r2SCAN+rVV10 predicts that a Ga dangling bond back-bonded to three N atoms near the interface of SiO$_{2}$ on the polar faces of GaN (0.7 Å into the GaN from interface 1, the Ga face, (0001), of GaN against SiO2, total charge 0, reaction: among the atoms of Ga-F + H2O, a step that breaks Ga-O, Ga-F and O-H and forms Ga-O, Ga-O and F-H) (remark: one path at one site in one model; an end point may not be fully relaxed; may include a change elsewhere in the stack; the path dips below its end; not checked against measurements) has a ΔE of the final state (reference: passivated site alone at q = 0 and free H$_{2}$O) of -0.45 eV.